SrPd2Al5 (Immm) / r2SCAN / heat of formation -0.66 eV per atom
NiRhAs (P4/nmm) / r2SCAN / heat of formation -0.43 eV per atom
La7Rh5 (C2/m) / r2SCAN / heat of formation -0.70 eV per atom
KC3O5N4H (P-1) / r2SCAN+rVV10 / heat of formation -0.32 eV per atom